Ni3OF5 (P1, no. 1) by HSE06 => calculated E_g (direct) 2.91 eV
Rb2ZnGeS4 (Fddd, no. 70) by HSE06 => calculated E_g (direct) 4.03 eV, calculated SOC-corrected band gap 4.03 eV
NaMgBO3 (C2/c, no. 15) by HSE06 => calculated E_g (direct) 5.66 eV, calculated SOC-corrected band gap 5.66 eV
Sr2LuSbO6 (R-3, no. 148) by HSE06 => calculated E_g (direct) 5.71 eV, calculated SOC-corrected band gap 5.53 eV, calculated minimum direct band gap with spin-orbit coupling 5.72 eV
Ag3CuI4 (I-42m, no. 121) by HSE06 => calculated E_g (direct) 2.43 eV, calculated SOC-corrected band gap 2.18 eV, calculated minimum direct band gap with spin-orbit coupling 2.18 eV
CaNpO2Br (P21/m, no. 11) by HSE06 => calculated E_g (direct) 1.68 eV
CaAs (P-62m, no. 189) by GW (G0W0 from HSE06) => calculated E_g (direct) 2.01 eV, QP renormalization factor Z_VBM 0.78, Z(CBM) 0.79
TlTaSBr4 (C2, no. 5) by HSE06 => calculated E_g (direct) 2.95 eV, calculated SOC-corrected band gap 2.79 eV, calculated minimum direct band gap with spin-orbit coupling 2.88 eV
CsCuAl2Br8 (P-3) by HSE06 => calculated E_g (direct) 3.98 eV, calculated SOC-corrected band gap 3.90 eV
RbPbPS4 (P212121, no. 19) by HSE06 => calculated E_g (direct) 3.32 eV, calculated SOC-corrected band gap 2.87 eV, calculated minimum direct band gap with spin-orbit coupling 2.98 eV
Cs3Yb(SO4)3 (Cc, no. 9) by HSE06 => calculated E_g (direct) 4.40 eV
PtSeBr2 (P-1) by HSE06 => calculated E_g (direct) 1.89 eV, calculated SOC-corrected band gap 1.74 eV, calculated minimum direct band gap with spin-orbit coupling 1.81 eV